Calculated properties

At the ωB97M-V without VV10//ωB97X-D3(BJ) level, gaseous MoMeF3 (name: trifluoro(methyl)molybdenum) shows a molecular dipole moment of 0.62 D.

According to transition-state theory on ωB97M(2)//PBE0-D3(BJ), the gas-phase reaction NiF2 + H2 → NiHF + HF (remark: not checked against measurements; the saddle lies below the separated products; oxidative addition wasn't searched) has a log10 k_eff (s⁻¹) per molecule at 100 Pa co-reactant pressure and 200 °C of -3.8, a log10 k_eff (s⁻¹) per molecule at 100 Pa co-reactant pressure and 300 °C of -2.2 and a log10 k_eff (s⁻¹) per molecule at 100 Pa co-reactant pressure and 400 °C of -1.2.

At the HSE06 level, the point defect Co_{Si} in 4H-silicon carbide (P6_3mc) (on the hexagonal site of Si, net spin 3 μB at charge 0 and 4 μB at charge -1, in a metastable form at charge 0) (remark: the spin is unsure) shows a generalized coordinate change ΔQ, charge states 0/-1 of 0.71 amu^½ Å and a largest single-atom relaxation between charge states 0 and -1 of 0.05 Å.

According to transition-state theory on rev-vdW-DF2//r2SCAN+rVV10, the reaction O-H* + HfCp(NMe2)3 → O-Hf(C5H5)(NMe2)2* + HNMe2 (HfCp(NMe2)3 = (cyclopentadienyl)tris(dimethylamido)hafnium) at a full inhibitor layer of pivalic acid (bound by tBuCOOH + OH* → C5H9O2* + H2O; 2.8 per nm²) on amorphous SiO2 with 4.1 OH per nm² (1.45 nm² cell, gas at 10 Pa) (remark: not checked against measurements; a spectator ligand has slipped on or left its metal; one patch of a glass that a learned potential made; the slab has a lower form; with estimated vibrations) has an Arrhenius activation energy referenced to the adsorbed state at 250 °C of 1.62 eV, a log10(k/s⁻¹) from the adsorbed state at 250 °C of -6.5, a log10 of the backward rate constant (s⁻¹) at 250 °C of 10.3 and a log10 of the reactive sticking coefficient at 250 °C of -18.7.